Computed values

tetragonal ZnAgPtPd [I4/mmm, tetragonal] was studied in SevenNet-0 (machine-learned potential) (remark: without LO-TO splitting), where its highest zone-center phonon frequency equals 185 cm⁻¹.
rhombohedral TlBa2AgI6 [R3, rhombohedral] (same cell size and shape as KBa2TlI6) was studied in DFT-PBEsol (remark: without LO-TO splitting), where its highest zone-center phonon frequency equals 111 cm⁻¹.